Computed values

BLYP gives Rb2PdCuF6 [Fm-3m] a DOS within ~0.2 eV of EF of 0.377 states/eV per atom and a highest spin magnetic moment among all atomic sites of 0.000 μ_B.
HISS predicts that tetragonal SrCa2LaNi [P4/mmm, No. 123] has a DOS within ~0.2 eV of EF of 0.542 states/eV per atom.
HSE06 hybrid DFT predicts that Ni2AuCd [P4/mmm] (+1% uniaxial strain along [100], other dimensions held) has a DOS within ~0.2 eV of EF of 0.356 states/eV per atom, an average vF of 6.690 10⁵ m/s, an energy relative to the unstrained structure of 0.916 meV/atom and a uniaxial stress (tension positive) of 2.085 GPa.
r2SCAN meta-GGA predicts that orthorhombic Sc3Se2S [Immm, No. 71] has a DOS within ~0.2 eV of EF of 0.511 states/eV per atom.
EV93 predicts that hexagonal TiMoSe2Te2 [P-6m2, No. 187] has a DOS within ~0.2 eV of EF of 0.375 states/eV per atom.
DFT (PBEsol) gives Y3Au2CuAl3 [P-62m] a DOS within ~0.2 eV of EF of 0.438 states/eV per atom, a Hill-averaged shear modulus GH of 48.35 GPa, a polycrystalline Young's modulus (Hill) of 124.8 GPa, a C11 of 153.0 GPa, a C12 of 60.09 GPa and a C13 of 84.55 GPa.
HISS gives TaGeSi [I4mm] a DOS within ~0.2 eV of EF of 0.208 states/eV per atom and an average vF of 10.16 10⁵ m/s.
r2SCAN+rVV10 predicts that rhombohedral arsenic (-3% uniaxial strain along [11-20]) has a DOS within ~0.2 eV of EF of 0.106 states/eV per atom, an energy relative to the unstrained structure of 5.403 meV/atom and a uniaxial stress (tension positive) of -2.493 GPa.